We ran r²SCAN, against HSE06's band edges on C in an interstitial position in tetragonal Mg3BN3 in P4/mmm and found that its donor ionization energy is 0.17 eV and its ionization energy of the deepest defect level, measured from the nearer band edge is 0.17 eV.
We ran a hydrogen-like model (on r²SCAN's band mass) on H in an interstitial position in stannite Cu2HgSnSe4 in I-42m (remark: a hydrogen-like estimate) and found that its donor ionization energy is 0.01 eV and its ionization energy of the deepest defect level, measured from the nearer band edge is 0.01 eV.
When Sn on As's site in alacranite (As8S9) in P2/c is calculated with r²SCAN+rVV10, against HSE06's band edges, the donor ionization energy is 1.86 eV, the acceptor transition level relative to the valence band maximum is 1.23 eV and the ionization energy of the deepest defect level, measured from the nearer band edge is 1.16 eV.
When Cu in an interstitial position in InP is calculated with a hydrogen-like model (on r²SCAN's band mass) (remark: a hydrogen-like estimate), the donor ionization energy is 0.01 eV and the ionization energy of the deepest defect level, measured from the nearer band edge is 0.01 eV.
When Br in an interstitial position in monoclinic Cu2HgSnSe3S in Cm is calculated with a hydrogen-like model (on r²SCAN's band mass) (remark: a hydrogen-like estimate), the donor ionization energy is 0.01 eV and the ionization energy of the deepest defect level, measured from the nearer band edge is 0.01 eV.